C4H4ClNOS in P21/c by r2SCAN+rVV10 → distance to the next valence band 0.00 eV
Rb2NaTlF6 in #225 by DFT (r2SCAN) → distance to the next valence band 0.00 eV
K3Cu3As2 in #166 by DFT (r2SCAN) → distance to the next valence band 0.00 eV
Ba3SrBr8 in I4/mmm by r2SCAN+rVV10 → distance to the next valence band 0.00 eV
RbOH in #36 by DFT (r2SCAN) → distance to the next valence band 0.11 eV
C2H9N4NaO3S in #2 by r2SCAN+rVV10 → distance to the next valence band 0.00 eV
Li2NbS3 in P-1 by DFT (r2SCAN) → distance to the next valence band 0.74 eV
Ca2PBr in #166 by r2SCAN+rVV10 → distance to the next valence band 0.00 eV
ZnSbF5 in Cc by DFT (r2SCAN) → distance to the next valence band 0.06 eV
Cu6Zn3Sn3Se4S8 in #8 by DFT (r2SCAN) → distance to the next valence band 0.00 eV
Rb2SrCuCl5 in #36 by r2SCAN+rVV10 → distance to the next valence band 0.00 eV
RbPH2 in C2/c by DFT (r2SCAN) → distance to the next valence band 0.17 eV
Ta2O5 in Pmma by DFT (r2SCAN) → distance to the next valence band 0.18 eV
Ag3PoF7 in #8 by DFT (r2SCAN) → distance to the next valence band 0.00 eV
Sr6Te3SeS2 in C2/m by r2SCAN+rVV10 → distance to the next valence band 0.00 eV
Ba2GeSb2 in #14 by r2SCAN+rVV10 → distance to the next valence band 0.20 eV
Pb3CdCl8 in #21 by r2SCAN+rVV10 → distance to the next valence band 0.75 eV
AcGaO3 in #221 by DFT (r2SCAN) → distance to the next valence band 0.00 eV
NaPbF5 in #15 by DFT (r2SCAN) → distance to the next valence band 0.00 eV
NaAlTeS in #9 by r2SCAN+rVV10 → distance to the next valence band 0.18 eV
CdO in P3m1 by DFT (r2SCAN) → distance to the next valence band 0.00 eV
In11Sb3O24 in #1 by DFT (r2SCAN) → distance to the next valence band 0.01 eV
NaTl2InI4 in #10 by r2SCAN+rVV10 → distance to the next valence band 1.88 eV
C10H11N3O3 in #2 by r2SCAN+rVV10 → distance to the next valence band 0.01 eV